Computed values

formula, case, method, remark, result
"Cu(Ag) Σ11 (332)/[1-10] symmetric tilt grain boundary, fcc Cu host with Ag at the boundary", one solute per 1.20 nm² of boundary area, r2SCAN meta-GGA, not checked against measurements, E(solute at its as-cleaved free-surface site) − E(solute on a substitutional site in bulk Cu) -0.59 eV
Mg at the coincidence interface of Cu(111) with Ta-terminated WC-type TaN(0001), "one solute atom per 0.66 nm², matched at 4:3 surface cells, rotated by 30°, TaN strained by -0.6% and -0.6%", r2SCAN meta-GGA, "not checked against measurements; an idealized interface, with no sites tried inside the TaN; the host has moments that may be an artifact; the conductor would break within itself first", "ΔE_seg^s, bulk Cu substitutional site → TaN fracture surface (negative if segregation is favored) -0.73 eV"
Co at the coincidence interface of Cu(111) with N-terminated TiN(111), "one solute atom per 0.66 nm², matched at 4:3 surface cells, rotated by 30°, TiN strained by -2.4% and -2.4%", r2SCAN meta-GGA, "not checked against measurements; an idealized interface, with no sites tried inside the TiN", "ΔE_seg (free surface) for a solute moving from a bulk Cu substitutional site onto the Cu fracture surface, negative if bound 0.01 eV"
Ta at the Cu(111)/β-Si3N4(0001) coincidence interface, "one solute atom per 0.50 nm², with Si3N4 strained -0.3% and -0.3% to fit a 9:1 surface-cell match at 0° rotation", r2SCAN meta-GGA, "not checked against measurements; an idealized interface, with no sites tried inside the Si3N4; the fracture surfaces are metastable; the conductor would break within itself first", "ΔE_seg (free surface) for a solute moving from a bulk Cu substitutional site onto the Cu fracture surface, negative if bound 0.00 eV"